formula	space group	case	theory	result	observed
Cu3 Ga2 O6 V1	Cmcm, #63	-	r2SCAN+U	volume 11 Å³/atom	-
As5 Nd1 Th4	I4/m, #87	-	isotropic Eliashberg theory in r2SCAN	superconducting temperature by isotropic Eliashberg theory 0.0 K	-
BaHgGeTe4	Ama2	(110) surface	r2SCAN meta-GGA	ionization energy 5.3 eV	-
K1 Lu1 Mg6 S8	R-3m, #166	-	Boltzmann equation in r2SCAN	share of the lattice thermal conductivity that is tunnelling between modes at 300 K by the Boltzmann equation in r2SCAN 2.00 %; ratio of the lattice thermal conductivity in r2SCAN at 300 K in the best direction to that in the worst 5.3; lattice thermal conductivity in r2SCAN at 300 K in the worst direction 2.47 W/(m K); mean width of the phonons, as a share of their frequency, in r2SCAN at 300 K 1.0 %; mean lattice thermal conductivity at 300 K by the Boltzmann equation in r2SCAN 9.59 W/(m K)	-
FeNiSi4	I41/amd	(110) surface, no spin	r2SCAN meta-GGA	work function 4.8 eV	-
CdZnTeSe	R3m	-	r2SCAN meta-GGA	net moment 0.0 μB/atom	-
Mo1 Se2	P-6m2, #187	carriers: electrons	a model fitted to full electron-phonon transport (PBEsol, on bands fitted to HSE06's, with spin-orbit coupling)	best power factor with electrons, as a mean over directions, by a model fitted to full matrix elements 31 μW/(cm K²)	-
C1 N1 Ti3	C2/m, #12	spin-orbit: if heavy	r2SCAN meta-GGA	resistivity at 300 K of a square wire 8 nm wide in r2SCAN, with any correction for spin-orbit coupling 39.6 μΩ cm	-
β-MoGe2	I4/mmm, #139	-	r2SCAN, from the Fermi surface	mean plasma frequency 2.21 eV	-
Ga3 In2 O7	R-3m, #166	-	r2SCAN meta-GGA	energy of formation -1.8 eV/atom	-
A15 Mo3Ge	Pm-3n	-	r2SCAN meta-GGA	energy of formation -0.2 eV/atom	formation enthalpy -21 kJ/mol
As3 S1 Sc4	Cmmm, #65	-	r2SCAN meta-GGA	density 4.57 g/cm³; energy above competing phases 3 meV/atom; cohesive energy 5.21 eV/atom; states at Fermi level 0.23 per eV per atom	-
F12 Ga3 Na2 Zn1	P-1, #2	-	r2SCAN, from the Fermi surface	mean plasma frequency 2.77 eV	-
As10 Co9 Cs5 Zn1	I-4, #82	-	r2SCAN meta-GGA	largest atomic moment 1.30 μB; magnetisation 0.00 T; size of the spin polarisation at Fermi level 0.00 %; lead of parallel spins over the best other order -15 meV per magnetic atom	-
In7 O12 Sn1	R-3, #148	-	r2SCAN meta-GGA	phonon-limited resistivity at 300 K 11 μΩ cm	-
Sb2 Zn1	P41212, #92	temperature: 600, bands: hse06, carriers: electrons, doping: 19	AMSET without the carriers' screening of phonons (r2SCAN's bands fitted to HSE06's, with spin-orbit coupling)	rate at which polar phonons scatter electrons in the pure crystal at 600 K 13.4 per ps; Seebeck coefficient with 10¹⁹ electrons per cm³ at 600 K by AMSET -483 μV/K	-